Computed values

According to r2SCAN with semicore states, an O atom (bonded to 2 In and 1 Ga at 1.84 to 2.09 Å) in amorphous mixed oxide of indium, gallium and zinc in the atomic proportions 4:2:3 (defect-free, melt-quenched sample 1) (remark: such values missed their lab check; a learned potential made the glass) has a nuclear quadrupole coupling constant C_Q of ¹⁷O of 4.21 MHz.

At the rev-vdW-DF2 with spin-orbit coupling level, the AbA BaB AbA BaB polytype of 4-layer MoS₂ (stacking listed bottom to top, anions in uppercase) (remark: not checked against measurements) shows an electrostatic potential offset of layer 2 relative to layer 1 (averaged over each layer's atoms, layers labelled from the bottom) of 8.7 mV, an electrostatic potential offset of layer 3 relative to layer 2 (averaged over each layer's atoms, layers labelled from the bottom) of 0.0 mV and an electrostatic potential offset of layer 4 relative to layer 3 (averaged over each layer's atoms, layers labelled from the bottom) of -8.7 mV.

According to r2SCAN + harmonic transition-state theory, an unsaturated bond on a Ga atom bonded to three N atoms, close to the interface of SiO₂ on the polar faces of GaN (0.7 Å into the GaN from interface 1, the Ga face, (0001), of GaN against SiO2, total charge 0, reaction: among the atoms of Ga• + HF, a step that breaks Ga-O, Ga-F, Ga-O and O-H and forms Ga-F and H-H) (remark: one path at one site in one model; a more direct path may be much lower; may include a change elsewhere in the stack; more than one step, with one saddle converged; only H's modes are counted; no tunnelling; not checked against measurements) has a k_H/k_D for the reverse reaction at 125 °C of 4.3 and a k_H/k_D for the reverse reaction at 400 °C of 2.6.

At the scalar-relativistic LDA level, a pair of neutral Be and Br atoms in vacuum (lowest state found, E(AB) − E(A) − E(B)) (remark: not checked against measurements) shows an interaction energy ΔE_int at 0.35 Å of 851.1 eV, an interaction energy ΔE_int at 0.4 Å of 618.8 eV, an interaction energy ΔE_int at 0.45 Å of 452.0 eV, an interaction energy ΔE_int at 0.5 Å of 333.7 eV, an interaction energy ΔE_int at 0.6 Å of 190.9 eV and an interaction energy ΔE_int at 0.7 Å of 116.8 eV.

At the harmonic transition-state theory on optB88-vdW//rev-vdW-DF2 level, the reaction O2* → 2 O* on Ir(111) precovered with 1.9 (EtCp) per nm² (1.61 nm² cell) (remark: the same calculation in rev-vdW-DF2 missed its lab check on clean surfaces' barriers) shows a lg(k_fwd/s⁻¹) at 200 °C of 12.3, a lg(k_fwd/s⁻¹) at 300 °C of 12.4, a lg(k_fwd/s⁻¹) at 400 °C of 12.5 and a log₁₀(k_−1/s⁻¹), reverse step, per site with θ = 1 for each reacting adsorbate, T = 300 °C of -7.6.

At the LAK on r2SCAN geometries level, a Ga atom (bonded to 4 O; 2.93 Å from the defect) at interstitial H (charge -1; as H on metal; nearest metals Ga at 1.6 Å, In at 2.1 Å, Ga at 2.9 Å, Ga at 3.3 Å and Ga at 3.7 Å) in amorphous mixed oxide of indium, gallium and zinc in the atomic proportions 2:1:1 (remark: such values missed their lab check; a learned potential made the glass; usually not the lowest form at this charge; includes a lasting rearrangement of the glass) shows a nuclear quadrupole coupling constant C_Q of ⁷¹Ga of -25.6 MHz.

At the rev-vdW-DF2 level, Zn(Me-amd) adsorbed on Ni(111) (Me-amd: N,N'-dimethylacetamidinate) (remark: this method missed its lab check; some starts fell apart, so it may be short-lived) shows a reaction energy to form it from solid zinc and gaseous CH₄, NH₃ and H₂ of 3.17 eV.

At the one-shot HSE06 on r2SCAN+rVV10 orbitals and geometries level, a free-standing (110) film of 8 cation layers cut from zinc blende (F-43m) AlN (indexed on a 4.4 × 4.4 × 4.4 Å cell, bare) (remark: this method missed its lab check; the k-mesh can miss a band edge) shows an ionisation energy from the bulk band edge (mean of both faces) of 7.04 eV.

At the ωB97M-V/SMD//B3LYP-D4 with 12 explicit outer waters level, the aqueous half-reaction [FeF3(H2O)3] + e⁻ ⇌ [FeF3(H2O)3]⁻ (remark: the method's mean absolute error on like measurements is 0.19 V) shows an E⁰ vs. standard hydrogen electrode of 0.51 V.

According to DFT (r2SCAN), an O atom (bonded to 2 In and 1 Zn; 3.00 Å from the defect) at an O vacancy holding two H (charge +2; as one H on metal and a hydroxyl; the missing O was bonded to 1 In, 1 Ga and 2 Zn; nearest metals Ga at 1.9 Å, Zn at 2.1 Å, Zn at 2.5 Å, In at 2.6 Å and Ga at 3.5 Å) in a-InGaZnO₄ model prepared by cooling at 3 K/ps (remark: such values missed their lab check; a learned potential made the glass; includes a lasting rearrangement of the glass) has a nuclear quadrupole coupling constant C_Q of ¹⁷O of 5.66 MHz and a η (EFG) of 0.55.

At the r2SCAN+rVV10 level, the reaction RuCp2 → C10H9Ru* + H* (by C-H scission; RuCp2 = bis(cyclopentadienyl)ruthenium) at a full inhibitor layer of butanethiol (bound by BuSH → C4H9S* + ½ H2; 5.7 per nm²), less one molecule per cell, on bare Ru(0001) (1.57 nm² cell) (remark: an unconfirmed saddle) shows a Bader partial charge on the reacting Ru atom in the transition-state structure of 0.12 e, a Bader partial charge on the reacting C atom in the transition-state structure of -0.22 e and a Bader partial charge on the reacting H atom in the transition-state structure of -0.03 e.

At the a mean-field microkinetic model on optB88-vdW//rev-vdW-DF2 (worse than guessing on published processes) level, ABC-type thermal ALD of TiAl (A = Ti(CH₃)Cl₃, B = AlCl₃, C = H₂) on the Al-terminated γ-TiAl(110) surface (doses: 10 Pa for 2 s then 100 Pa for 10 s then 100 Pa for 10 s, with 5 s purges) (remark: this model missed its lab check; growth from the precursor alone may be false; the model has no sink for the precursor's carbon, so any that stays limits growth; saturation is unsure, as dense layers rebuild the surface; no growth of TiAl, with solid TiC favoured; that may be false, as this functional puts deposition too far uphill; not yet steady) shows a net growth per cycle (GPC) of Al at 100 °C of -0.040 atoms/nm² and a net growth per cycle (GPC) of Ti at 100 °C of 0.00 atoms/nm².

According to vdW-DF2, tBuOH adsorbed on bare TiN(100) (non-dissociative adsorption, θ = 0.86 nm⁻²) (remark: the same calculation in r2SCAN+rVV10 missed its lab check) has an E_slab+ads − E_slab − E_ads,free of -0.77 eV.

According to DFT-PBEsol, monoclinic (P21/c) Hf0.5Zr0.5O2 with Ga on 6.25% of the cation sites, Sc on 6.25% of the cation sites and compensating vacancies on 3.12% of the O sites (stress-free, one quasi-random Hf14Zr14Ga2Sc2O62 cell) (remark: not checked against measurements; a more distorted form of the stress-free polar phase is lower) has a relative energy with respect to the ferroelectric Pca2_1 phase of -50.5 meV per formula unit.

According to RPBE-D3//r2SCAN+rVV10, GeH₄ adsorbed on hydroxylated monoclinic HfO₂(-111), with 2.3 terminal OH, 2.3 bridging OH and 2.3 H₂O per nm² (non-dissociative adsorption, θ = 0.76 nm⁻²) (remark: not checked against measurements) has an E_slab+ads − E_slab − E_ads,free of -0.33 eV.

At the TASK level, oxygen vacancy near the a-HfO₂/a-Al₂O₃ interface (4.2 Å deep in the a-Al₂O₃ layer measured from interface 2, bonded to 3 Al) (remark: one site in one model; a nearby site is lower; a lower state of another sort isn't counted; a lower structure may be missing; the same calculation in HSE06 missed its lab check) shows a trap energy E_T − E_V for the +2/0 transition, with respect to the a-HfO₂ valence band of 3.03 eV.

According to DD-PBE0 on r2SCAN geometries, an additional gold atom in the amorphous As₂Se₃ matrix (most stable site in each amorphous cell, cell-averaged) (remark: not checked against measurements; a learned potential made the glass; the guest binds to a flaw of the glass in some cells) has a (-/+) transition level above the valence band of 0.94 eV.

According to B3LYP-D4/C-PCM, the Si–Ge oxidation reaction between HO₂⁻ and the SiH(OH)₂–GeH₃ molecular cluster model of SiGe in aqueous solution (with 3 extra water molecules treated explicitly, 1 mol L⁻¹ etchant, oxidation via a multistep mechanism) (remark: this method missed its lab check; ωB97M-V's barriers for Ge and SiGe are far above those from measured etch rates) has a free energy rise between the two structures that determine the ωB97M-V barrier (25 °C) of 45.4 kJ mol⁻¹.

At the hybrid DFT (HSE06) level, Ti_B defect in a freestanding h-BN monolayer (remark: such sites, shapes and spins missed their lab check) shows a μ_spin, net, at charge -1 of 2 μ_B, a shortest Ti–N bond length, charge state -1 of 1.95 Å and a Q_B(Ti) at q = -1 of 1.16 e.

According to r2SCAN+rVV10, a C atom (bonded to O and Mo, and to Si of the surface) of intact adsorbed Mo(CO)6 on pristine p(2×2)-reconstructed Si(100) with buckled dimers (areal coverage of 0.85 per square nanometer) (remark: at best metastable, as a reacted form is lower) has a C–O bond length of 1.31 Å, a C–Mo bond length of 2.16 Å, a r(C_ads–Si_surf) of 1.96 Å and a height z (z = 0 at the top heavy atom of the adsorbate-free surface) of 1.3 Å.

According to ωB97M-V//ωB97X-D3(BJ), the pre-reaction complex for the gas-phase abstraction reaction WO₂Cl₂ + CH₃ → WO₂Cl + CH₃Cl (doublet state) (remark: not checked against measurements; strong spin-orbit coupling is left out) has a H(298 K) − ΣH(free reactants, 298 K) of -3.8 kJ mol⁻¹.

According to r2SCAN-D4//ωB97X-D3(BJ), the gas-phase silylation reaction WBr₅ + Si₂H₆ → W(SiH₃)Br₄ + SiH₃Br (remark: not checked against measurements; strong spin-orbit coupling is left out) has a 298 K activation enthalpy for the doublet channel measured from the separated-reactant asymptote of 118.2 kJ mol⁻¹.

According to optB88-vdW//rev-vdW-DF2, the reaction cyclo[C(CH2)CCHCHCH]* → cyclo[C(CH)CCHCHCH]* + H* on Al/Sc-terminated Al3Sc(111) (remark: the same calculation in rev-vdW-DF2 missed its lab check) has an E_TS − E_IS, with the adsorbed reactant as initial state of 1.06 eV.

At the ωB97M-V//PBE0-D3(BJ) level, the gas-phase reaction AlH2Et → AlH2 + Et (remark: not checked against measurements) shows a bond dissociation enthalpy at 298 K of 327.7 kJ mol⁻¹, a Gibbs energy change on reaction at 298 K and 1 bar of 279 kJ mol⁻¹, a Gibbs energy change on reaction at 500 K and 1 bar of 245 kJ mol⁻¹ and a Gibbs energy change on reaction at 700 K and 1 bar of 212 kJ mol⁻¹.

According to DFT-PBEsol, Ga on C's site next to a vacancy of C in C (Fd-3m) (in the lowest form on its migration path) (remark: depends on the cell's size; the same calculation in r2SCAN missed its lab check) has a relaxation volume of the defect with charge -2, electron chemical potential at the VBM of 5.7 Å³ and a relaxation volume for q = -2, E_F at the CBM of 4.1 Å³.

According to TASK on r2SCAN geometries, H-doped InGaZnO₄ (R3m, 2.78% of O sites substituted, 1.4×10²¹ cm⁻³) (crystal with Ga and Zn in separate layers, periodic array of neutral dopants, site beside 1 Ga and 3 Zn, at the undoped r2SCAN lattice, site symmetry m, no spin-orbit coupling) (remark: the same calculation in HSE06 missed its lab check) has an absorption-edge blueshift of the pristine host in the rigid-band approximation (RBA) at equivalent electron doping of 1.265 eV, an optical effective mass for the same electron doping modeled by a rigid Fermi-level shift in the undoped host of 0.476 m_e and a bare plasma energy for the same number of electrons in the rigid bands of the undoped host of 1.99 eV.

According to ωB97X-D3(BJ), gaseous GeH(OMe)2 (name: hydridodimethoxogermanium) has a zero-point energy E_ZP of 2.487 eV.

At the DFT (r2SCAN) level, an O monovacancy paired with the H interstitial (V_O–Hᵢ) in HfZrO₄ (Pc, monoclinic) (ferroelectric orthorhombic phase with alternating (001) planes of Hf and Zr, q = -1, at the O site neighboring 2 Hf at 2.13–2.25 Å and 2 Zr at 2.13–2.26 Å) (remark: such values missed their lab check, which had only other elements) shows a Zr 3d E_B(defective) − E_B(pristine) in the initial-state picture for an atom 2.0 Å from the defect centre of -0.80 eV, a Zr 3d E_B(defective) − E_B(pristine) in the initial-state picture for an atom 2.1 Å from the defect centre of -0.83 eV and a Zr 3d E_B(defective) − E_B(pristine) in the initial-state picture for an atom 3.7 Å from the defect centre of -0.16 eV.

At the r2SCAN-D4//rev-vdW-DF2 level, gaseous Mo2Cl10 in the saturated vapor over solid Mo2Cl10 (molecular solid, C2/m, 3 f.u. per primitive cell) (remark: the same calculation in rev-vdW-DF2 missed its lab check on differences between like compounds; melting and decomposition are ignored; the crystal's vibrations may need more k-points; the crystal's electronic state is unsure) shows a mole fraction x at the 1 Torr vapor-pressure temperature of 0.00014.

At the r2SCAN+rVV10 level, the reaction SiH2Cl2(g) → SiH2Cl* + Cl* (dissociative adsorption; SiH2Cl goes to the Ge atom and Cl to the Si atom) at the two atoms of one dimer (bare Si and bare Ge) on pseudomorphic Si₀.₅Ge₀.₅(001)-2×1 on the Si lattice (−2.0% strain), with co-adsorbed H on sites surrounding the reaction site (2.36 nm² supercell) (remark: one random arrangement of the alloy) shows a Si–Ge distance for the bond formed in the reaction, in the product of 2.37 Å and a Cl–Si distance for the bond formed in the reaction, in the product of 2.08 Å.

At the DD-RSH-CAM level, an As dopant on an O site (As_O) in ZnO (remark: this method missed its lab check on levels) shows a PL FWHM (300 K, hole capture, initial charge -1) of 0.51 eV.

According to LAK ΔSCF on r2SCAN geometries, an O atom (neighbours Ga at 1.90 Å (which has 3 O), Ga at 1.91 Å (4 O), Zn at 2.17 Å (5 O), In at 2.19 Å (5 O); 2.96 Å from the defect) at an O vacancy (charge 0; the missing O was bonded to 1 In and 2 Ga; nearest metals Ga at 1.5 Å, Ga at 1.6 Å, In at 2.7 Å, Zn at 3.3 Å and In at 3.5 Å) in amorphous mixed oxide of indium, gallium and zinc in the atomic proportions 1:3:2 (remark: not checked against measurements; a learned potential made the glass) has an O 1s core-level shift (CLS) from the mean O binding energy in the pristine film of 0.28 eV.